| Formula | System | Method | Remark | Energy relative to the preferred form with site symmetry 1 [eV] | Mean nearest-neighbor distance of Se [Å] | Shortest nearest-neighbor distance of Se [Å] | Longest nearest-neighbor distance of Se [Å] | Displacement of Se from the lattice site [Å] |
|---|---|---|---|---|---|---|---|---|
| In2O3 in the Ia-3 structure with 3.12% substitution of In by Se (9.5×10²⁰ cm⁻³) | periodic array of neutral dopants, site beside 6 O, at the undoped r2SCAN lattice, lowest competing form, site symmetry 2 | r²SCAN | not checked against measurements | 0.26 | 2.129 | 1.816 | 2.356 | 0.14 |